Simulation summary

We ran GGA-PBEsol on orthorhombic CaLaCu (Cmcm) (remark: without LO-TO splitting) and found that its top optical phonon is 158 cm-1. When orthorhombic Bi2TeO6 (Ccce) (in the Bi2SeO6 lattice) is calculated with r²SCAN (remark: without LO-TO splitting), the top optical phonon is 804 cm-1. We ran PET-OMat-S (machine-learned potential) on MnP-type PdSi (Pnma) (-2.4% biaxial strain in the (100) plane) (remark: without LO-TO splitting) and found that its top optical phonon is 377 cm-1. When orthorhombic TaPd5 (Cmmm) (+2.4% biaxial (010) strain at constant perpendicular cell length) is calculated with r²SCAN (remark: without LO-TO splitting), the top optical phonon is 194 cm-1. When rhombohedral Rb2Na2HgAs2 (R-3m) (in the K2Na2HgAs2 lattice) is calculated with PBEsol+SOC (remark: without LO-TO splitting), the top optical phonon is 259 cm-1. We ran GGA-PBEsol on tetragonal Ba6InGaO10 (I-42m) (biaxially strained by +3% in the (001) plane) (remark: without LO-TO splitting) and found that its top optical phonon is 613 cm-1. We ran MACE-MPA-0 (machine-learned potential) on tetragonal ordered Sn0.1Ge0.9 (I-4m2) (remark: without LO-TO splitting) and found that its top optical phonon is 265 cm-1. We ran r²SCAN on monoclinic Ba2CaPbSe4 (P2/m) (remark: without LO-TO splitting) and found that its top optical phonon is 181 cm-1. When orthorhombic Sr2Y2LiAgSe6 (Amm2) is calculated with HSE (remark: without LO-TO splitting), the top optical phonon is 403 cm-1. We ran MACE-MPA-0 (machine-learned potential) on orthorhombic Cu2GeS2Se (Imm2) (biaxially strained by -1% in the (001) plane) (remark: without LO-TO splitting) and found that its top optical phonon is 333 cm-1. When monoclinic NaIn2GaBr4 (P2/m) (in the NaIn2GaI4 lattice) is calculated with r²SCAN (remark: without LO-TO splitting), the top optical phonon is 102 cm-1. We ran r²SCAN on LuRhAu2 (P4/mmm) (remark: without LO-TO splitting) and found that its top optical phonon is 161 cm-1.